| compound | symmetry | theory | remark | result |
|---|---|---|---|---|
| rhombohedral Hf₃CN | R3m, #160 | r²SCAN+rVV10 | - | crystallographic density Dx 13.08 g/cc; energy above the convex hull of competing phases 19 meV/atom; cohesive energy per atom 7.82 eV per atom; DOS at EF 0.61 per eV per atom |
| cubic GaZnRh₂ | Fm-3m, #225 | r²SCAN | - | shear modulus 96 GPa; modulus of elasticity in tension 250 GPa |
| Au(001) on top of C-terminated WC(0001) | - | r²SCAN+rVV10 | - | interface separation energy 2.70 J/m^2; effective work of adhesion min(W_sep, 2γ_metal) 2.70 J/m^2; vertical distance across the interface 1.64 Å |
| W2Mn3Ge | P63/mmc | r²SCAN | - | E_form 0.03 eV per atom |
| tetragonal Mn₄MgSm₂Ca₂As₄O₄ | I4/mmm, #139 | r²SCAN | 4f moments left out | net spin moment 0.00 μB/atom |
| Fm-3m LiCl(100) on Fd-3m C(100), fit 2 | - | r²SCAN+rVV10 with HSE06 band edges | - | valence band discontinuity ΔEv (positive if higher in the film) -1.67 eV; conduction band discontinuity ΔEc (positive if higher in the film) 0.919 eV |
| Ca(100) on V₃B₄(001) | - | r²SCAN+rVV10 | - | work of separation per unit area 1.53 J/m^2; shortest nearest-neighbour distance across the interface 2.75 Å; CPD -1.23 eV |
| HfTiC2 | R-3m | r²SCAN | - | bulk modulus B 250 GPa |
| hexagonal HfPa₂SiN₂ (10-12) | P6₃/mmc, #194 | r²SCAN | - | γ_surf 1.55 J/m^2 |
| Mo₂C(010)/Li₂Te(111) stack | - | r²SCAN+rVV10 with HSE06 band edges | this method failed a lab check: a barrier's change between two metals on one substrate | n-SBH 1.30 eV; p-SBH 1.62 eV |
| LiF(100) on Cs₂O(10-14), lattice match 2 | - | r²SCAN+rVV10 | - | work of separation per unit area 0.427 J/m^2; shortest nearest-neighbour distance across the interface 1.92 Å; interface dipole 1.77 eV |
| graphite/1L-MoSi₂N₄ junction | - | r²SCAN+rVV10 | - | work of adhesion W_adh for rigid separation 0.364 J/m^2; out-of-plane spacing between the 2D layer and the electrode 3.29 Å; WF of the contact 4.31 eV; vacuum level with the sheet relative to that without it 0.145 eV |